First-principles data

Formula	System	Method	Remark	Result
the gas-phase reaction CH3N(CH3)CH2CHCH2 → CH3N(CH3)CHCHCH2 + H	-	a collision-limit estimate on ωB97M(2)//PBE0-D3(BJ) with Lindemann falloff	not checked against measurements	log10 of the upper limit to the rate constant in s⁻¹ at 300 °C in 100 Pa of N₂ -13.0
Si(100)-(2×1), with one Cl on each dimer atom	etch step Cl2(g) → Cl (held as an anion, near the surface but with no covalent bond to it) + Cl (on the site's own Si and its neighbour Si), with the surface's Si-Si (the named bond) parted (the first reaction of Cl2 near the Si-Si dimer bond of (*Si)2(*SiCl)SiCl), 1.18 nm² cell	rev-vdW-DF2//r2SCAN+rVV10	r2SCAN+rVV10 missed its lab check on barriers; another bond may react more easily	E(TS) − E(adsorbed state) 0.55 eV; saddle-point energy relative to the separated reactants 0.40 eV; reverse activation energy 0.61 eV; largest cumulative energy rise between any state and a later one on the reaction pathway 0.55 eV
isolated neutral N–Au atom pair	most stable electronic state found, E = 0 for the dissociated atoms	scalar-relativistic MP2	not checked against measurements	interaction potential at an internuclear distance of 0.2 Å 8664.8 eV; interaction potential at an internuclear distance of 0.25 Å 5357.3 eV; interaction potential at an internuclear distance of 0.3 Å 3493.7 eV; interaction potential at an internuclear distance of 0.35 Å 2345.5 eV; interaction potential at an internuclear distance of 0.4 Å 1630.6 eV; interaction potential at an internuclear distance of 0.45 Å 1170.2 eV
Ag at the Σ5 (210)[001] symmetric tilt grain boundary in bcc Mo	segregant areal density 1.13 nm^-2	RPBE	the same calculation in r2SCAN missed its lab check	ΔE_seg of the lowest-energy segregation site vs. the most stable bulk Mo site (negative = favourable) -1.14 eV
gaseous SnH2F⁻	singlet, anion of: fluorodihydridotin	ωB97X-D3(BJ)	-	Sn–H interatomic distance (central atom to ligand) 1.801 Å; internuclear separation R(Sn–F) 2.037 Å; smallest F–Sn–H bond angle 94 deg; largest F–Sn–H bond angle 95 deg; angle subtended at Sn by two H atoms 92 deg
wurtzite OZn	Al_Zn, ground-state configuration in each charge state	hybrid DFT (HSE06)	not checked against measurements	ΔE^f (q = +1, EF = Ev, hydrostatic, ΔV/V0 = -1.5%) -33 meV; ΔE^f (q = +1, EF = Ev, hydrostatic, ΔV/V0 = +1.5%) 30 meV; change in defect formation energy at -2% biaxial strain in the (001) plane for charge state +1, with the Fermi level at the VBM -14 meV; change in defect formation energy at +2% biaxial strain in the (001) plane for charge state +1, with the Fermi level at the VBM 17 meV; ΔE^f (q = +1, EF = Ev, σ ∥ [100], ε = -1%) 15 meV; ΔE^f (q = +1, EF = Ev, σ ∥ [100], ε = +1%) 19 meV
gas-phase dissociative electron attachment e⁻ + SiMe(vinyl) → Si(vinyl) + CH3⁻	-	r2SCAN-D4//ωB97X-D3(BJ)	not checked against measurements	thermodynamic threshold (T = 0 K) 2.97 eV
the reaction CHCHO* → C2H2* + O* on Ir(211)	-	harmonic transition-state theory on optB88-vdW//rev-vdW-DF2	the same calculation in rev-vdW-DF2 missed its lab check on barriers	log10 k_fwd (s⁻¹) at 200 °C 1.8; log10 k_fwd (s⁻¹) at 300 °C 3.6; log10 k_fwd (s⁻¹) at 400 °C 5.0; log10 of the backward rate constant in site⁻¹ s⁻¹ at 300 °C and unit coverages -1.3
gaseous HfF4(CO)	name: carbonyltetrafluorohafnium	ωB97M-V//ωB97X-D3(BJ)	-	C 2p character of the excess-electron orbital in the relaxed anion 49 %; O 2p character of the excess-electron orbital in the relaxed anion 23 %; Hf 5d character of the excess-electron orbital in the relaxed anion 17 %; weight of the relaxed anion's excess-electron orbital outside the span of the occupied free-atom shells 6 %; r_rms (added-electron orbital, anion at its optimized geometry) 1.6 Å
one tantalum atom on an unsupported, defect-free monolayer of 1T-PtS₂	-	r2SCAN+rVV10	this method missed its lab check; may not be converged	adsorption energy at the most stable site, relative to the isolated atom (positive = bound) 7.93 eV; energy at the penetration transition state, referenced to the free atom -4.98 eV; formation energy at the most stable site, referenced to bulk Ta 0.37 eV; transition-state energy for passing through the sheet, relative to bulk Ta 3.33 eV
the reaction Rh(CH2CHCHCH2)Cp(g) + 47/2 O3(g) → Rh(s) + 9 CO2(g) + 47/2 O2(g) + 11/2 H2O(g)	-	ωB97M-V with measured sublimation enthalpies	this method missed its lab check	reaction enthalpy at 298 K -96.89 eV
gas-phase reaction PbI3 → PbI2 + I	-	a collision-limit estimate on CCSD(T)//PBE0-D3(BJ)	not checked against measurements	log10 of the upper-bound first-order rate constant (s⁻¹) in the high-pressure limit at 200 °C 10.6; log10 of the upper-bound first-order rate constant (s⁻¹) in the high-pressure limit at 300 °C 11.6; log10 of the upper-bound first-order rate constant (s⁻¹) in the high-pressure limit at 400 °C 12.3
bare RuAl(110) surface	Hf atom (bonded to 3 N and C, and to Ru and Al of the surface) of intact adsorbed HfCp(NMe2)3, surface coverage 1.00 nm⁻²	PBEsol ΔSCF on r2SCAN+rVV10 geometries	not checked against measurements; partly dissociated, with a bond stretched by over 18%; at best metastable, as a reacted form is lower; less sure for a transition metal in a compound	core-level Hf 4f7/2 binding-energy shift (relative to Hf bonded to 3 N and 5 C in gaseous HfCp(NMe2)3, after adding the adsorbate-free surface's work function) -0.65 eV
B2 BePd	-	DFT (PBEsol)	not checked against measurements; the lattice has imaginary phonons at 295 K in one or more functionals	ρ₀λ product (constant mean free path approximation) 8.06 ×10⁻¹⁶ Ω m²
amorphous InGaZnO_x (In/Ga/Zn molar ratio 2/1/2)	Ga atom (bonded to 4 O at 1.82 to 1.86 Å), melt-quench model no. 2, without defects	HSE06 on r2SCAN geometries	such values missed their lab check; a learned potential made the glass	nuclear quadrupole coupling constant C_Q of ⁷¹Ga 12.4 MHz
bare Ge(100) p(2×2) surface with tilted dimers	F atom (bonded to Ge of the surface) of reacted NF3 (split into F2N (on Ge) and F (on Ge)), surface coverage 0.78 nm⁻²	HSE06 ΔSCF on r2SCAN+rVV10 geometries	not checked against measurements; other products may be lower	F 1s XPS chemical shift referenced to the F atom bonded to N in the free NF₃ molecule -6.06 eV